Computed values

cobalt (P63/mmc), [0001] tensile test under a steady hydrostatic tensile preload of 2 GPa, otherwise free to deform, stress and strain zeroed after preloading
functional: PBEsol
remark: past the first instability in PBEsol
magnetic moment per 2-atom cell at 12.5% tensile strain: 3.35 μB
magnetic moment per 2-atom cell at 15% tensile strain: 3.39 μB
magnetic moment per 2-atom cell at 17.5% tensile strain: 3.42 μB
magnetic moment per 2-atom cell at 20% tensile strain: 3.45 μB
magnetic moment per 2-atom cell at 22.5% tensile strain: 3.47 μB
magnetic moment per 2-atom cell at 25% tensile strain: 3.49 μB

nickel (Fm-3m), under (111)[-1-12] shear, all other stress components relaxed
functional: PBEsol
remark: past the first instability in PBEsol
total magnetic moment per 1-atom cell at 17.5% shear strain: 0.61 μB
total magnetic moment per 1-atom cell at 21% shear strain: 0.60 μB
total magnetic moment per 1-atom cell at 24.5% shear strain: 0.58 μB
total magnetic moment per 1-atom cell at 28% shear strain: 0.56 μB
total magnetic moment per 1-atom cell at 31.5% shear strain: 0.52 μB

Ni3Al (Pm-3m), L12 structure, in shear on (111) along [11-2], other stresses relaxed
functional: PBEsol
total magnetic moment per 4-atom cell at 0% shear strain: 0.72 μB
total magnetic moment per 4-atom cell at 1.4% shear strain: 0.72 μB
total magnetic moment per 4-atom cell at 3.5% shear strain: 0.70 μB
total magnetic moment per 4-atom cell at 7% shear strain: 0.63 μB
total magnetic moment per 4-atom cell at 10.5% shear strain: 0.48 μB